cubic ordered ZnSe0.25S0.75 [#215], Fe in an interstitial position (Fe_i), chemically ordered alloy by DD-RSH-CAM (remark: a lower state may be missing; this method missed its lab check on levels) -> zero phonon line (hole capture at charge +1) 2.45 eV, relaxation energy (hole capture at charge +1) 0.50 eV, mean phonon energy (hole capture at charge +1) 33 meV, lower bound on the Huang Rhys factor (hole capture at charge +1) 15.2, classical barrier to nonradiative capture (hole capture at charge +1) 1.90 eV, emission peak if radiative (hole capture at charge +1) 1.95 eV